First-principles data

TaGaP (P4/nmm, no. 129), using the TaSiP cell parameters | WC | density of electronic states g(E) within roughly 0.2 eV on either side of the Fermi level: 0.358 states/eV per atom
AgCu2AsTe4 (I-42m) | SCAN+rVV10 | density of electronic states g(E) within roughly 0.2 eV on either side of the Fermi level: 0.221 states/eV per atom
Ba2Sc2P2C (I4/mmm) | HISS | density of electronic states g(E) within roughly 0.2 eV on either side of the Fermi level: 0.053 states/eV per atom
ordered Ge0.75Sn0.25 (P3m1, no. 156) | BEEF-vdW | density of electronic states g(E) within roughly 0.2 eV on either side of the Fermi level: 0.170 states/eV per atom
V6AgNi (Pm-3, no. 200) | WC | density of electronic states g(E) within roughly 0.2 eV on either side of the Fermi level: 1.563 states/eV per atom
Ti4N3 (Cmmm), -1.5% uniaxial strain along [010] | HSE06 | density of electronic states g(E) within roughly 0.2 eV on either side of the Fermi level: 0.376 states/eV per atom | total energy per atom referenced to zero strain: 2.354 meV per atom | applied uniaxial stress (σ > 0 for tension): -4.680 GPa
YTiC (P4/nmm, no. 129) | r²SCAN | density of electronic states g(E) within roughly 0.2 eV on either side of the Fermi level: 0.717 states/eV per atom
TiGaSi (Cmcm, no. 63), (001)-plane biaxial strain: +2.4% | r²SCAN | density of electronic states g(E) within roughly 0.2 eV on either side of the Fermi level: 0.483 states/eV per atom | total energy per atom referenced to zero strain: 11.22 meV per atom | mean in-plane stress σ∥ (positive = tensile): 4.789 GPa
WTa2S5Te (P3m1, no. 156) | r²SCAN+D3(BJ) | density of electronic states g(E) within roughly 0.2 eV on either side of the Fermi level: 0.690 states/eV per atom
LaCaSi4 (P6/mmm, no. 191) | r²SCAN | density of electronic states g(E) within roughly 0.2 eV on either side of the Fermi level: 0.484 states/eV per atom | direction-averaged Drude plasma frequency: 4.798 eV | unscreened plasma energy in the basal plane: 5.430 eV | ħω_p,c: 3.175 eV | direction-averaged ρλ: 14.57 10⁻¹⁶ Ω m² | ρλ perpendicular to the c-axis: 11.68 10⁻¹⁶ Ω m²
NbV5 (Cmmm) | HSE06 | density of electronic states g(E) within roughly 0.2 eV on either side of the Fermi level: 1.137 states/eV per atom
Al5N2P2As (R3m, no. 160), ε_[1-100] = -2%, uniaxial | HSE06 | density of electronic states g(E) within roughly 0.2 eV on either side of the Fermi level: 0.018 states/eV per atom | total energy per atom referenced to zero strain: 2.776 meV per atom | applied uniaxial stress (σ > 0 for tension): -2.769 GPa